Crystal & Case & Method & Remark & Shift of the electron barrier (doped less clean) [eV] \\
\hline
Ge→Se substitution at the TiGe$_{2}$(010)/Ge(001) junction interface & 1.24×10¹⁴ per cm² & r2SCAN & the Fermi level reaches a band edge; an idealized interface; this method failed its lab check & 0.02 \\
PtSi(110)/Si$_{0.5}$Ge$_{0.5}$(111) interface with N substituted for Ge or Si & 1.25×10¹⁴ per cm² & HSE06 & another sort of site lies lower; the Fermi level reaches a band edge; a coarse k-mesh; an idealized interface; the same calculation in r2SCAN failed its lab check & -0.02 \\